Computed values

The band of the Hf-Cl stretch of Cl bonded to Hf (mixed with the motion of the slab's own bonds; the lower in wavenumber of 2 such; 2 modes per cell) at the reacting site after the step HfCl4 → HfCl3* + Cl* on p(2×2) buckled-dimer reconstruction of clean Si(100) (slab model with a cell area of 1.2 nm²) was studied in rev-vdW-DF2 (remark: not checked against measurements; the product may have lower forms; less sure, as it couples to atoms that were held), where its infrared intensity (per cell, field normal to the surface) equals 3.0 km/mol. Within rev-vdW-DF2, the band of the Si-N stretch of NH2 bonded to Si (mixed with the motion of the slab's own bonds; 4 modes per cell) at the reacting site before the step N-H* + Hf(MeCp)2Me(OMe) → N-Hf(MeCp)2(OMe)* + CH4 on β-Si<sub>3</sub>N<sub>4</sub>(0001) with surface densities of 6.0 nm⁻² for NH<sub>2</sub> and 6.0 nm⁻² for NH (slab model with a cell area of 1.5 nm²) (remark: not checked against measurements) is found to have an infrared intensity (per cell, field normal to the surface) of 80 km/mol. The band of the symmetric Si-O stretch of OH bonded to Si (one mode per cell) at the reacting site before the step O-H* + (O)2Hf(NEtMe)2* → (O)3Hf(NEtMe)* + HNEtMe (earlier: Hf(NEtMe)4 binds at O-H and loses NEtMe as HNEtMe, then the grafted group loses NEtMe as HNEtMe to another O-H) on amorphous SiO2 with 4.1 OH per nm² (1.5 nm² cell) was studied in r2SCAN+rVV10 (remark: not checked against measurements; one small patch, and a learned potential made the glass), where its infrared intensity (per cell, field normal to the surface) equals 34 km/mol. Within rev-vdW-DF2, the band of the symmetric Pt-C stretch of CH3 bonded to Pt (one mode per cell) at the reacting site after the step Pt(MeCp)Me3 → C9H15Pt* + H* (Pt(MeCp)Me3 dissociates at a C-H bond of the ring's methyl) on clean Ir(111) (slab model with a cell area of 1.0 nm²) (remark: not checked against measurements; the product may have lower forms) is found to have an infrared intensity (per cell, field normal to the surface) of 5.9 km/mol. Within DFT-PBEsol, the band of the antisymmetric deformation of CH3 bonded to N (mixed with the umbrella of CH3 bonded to N; the 3rd highest in wavenumber of 3 such; one mode per cell) at the reacting site after the step SiMe3(NMe2) → SiMe3* + NMe2* on Ru(0001) surface with a (2×2) overlayer of O in hcp hollows at 0.25 ML coverage (slab model with a cell area of 1.0 nm²) (remark: not checked against measurements; the product may have lower forms) is found to have an infrared intensity (per cell, field normal to the surface) of 0.5 km/mol. The band of the Mo-O stretch of O bonded to Mo (the higher in wavenumber of 2 such; one mode per cell) at the reacting site after the step O-H* + O-MoO2Cl* → (O)2MoO2* + HCl (earlier: MoO2Cl2 binds at O-H and loses Cl as HCl) on amorphous InGaZnO<sub>4</sub> surface model (OH coverage = 6.9 nm⁻²) (slab model with a cell area of 1.2 nm²) was studied in rev-vdW-DF2 (remark: not checked against measurements; one small patch, and a learned potential made the glass; the product may have lower forms), where its infrared intensity (per cell, field normal to the surface) equals 66 km/mol. Within rev-vdW-DF2, the band of the antisymmetric deformation of CH3 bonded to Si (mixed with the umbrella of CH3 bonded to N; 4 modes per cell) at the reacting site after the step SiMe2(NMe2)2 → SiMe2(NMe2)* + NMe2* on bare monoclinic HfO2(-111) (1.3 nm² cell) (remark: not checked against measurements; the product may have lower forms) is found to have an infrared intensity (per cell, field normal to the surface) of 2.6 km/mol. The band of the antisymmetric N-C stretch of CH3 bonded to N (3 modes per cell) at the reacting site after the step Ge-H* + Hf(NMe2)4 → Ge-Hf(NMe2)3* + HNMe2 on (111) face of germanium with one hydrogen atom chemisorbed on each outermost atom (slab model with a cell area of 1.2 nm²) was studied in DFT-PBEsol (remark: not checked against measurements; the product may have lower forms), where its infrared intensity (per cell, field normal to the surface) equals 4.8 km/mol. The band of the symmetric stretch of H bonded to Mo and Si (mixed with the antisymmetric stretch of H bonded to Mo and Si; one mode per cell) at the reacting site after the step SiH2Cl* → SiH2* + Cl* (earlier: SiH2Cl2 dissociates at its bond to Cl) on clean Mo(110) (slab model with a cell area of 1.1 nm²) was studied in r2SCAN+rVV10 (remark: not checked against measurements; the product may have lower forms), where its infrared intensity (per cell, field normal to the surface) equals 8.3 km/mol.